First-principles data

compound	symmetry	theory	result
CoSc6Te2	P-62m	DFT-LDA	net magnetization 0.0 μB per atom
PtNiCo	Cmcm	r²SCAN	atomic volume 12 Å^3/atom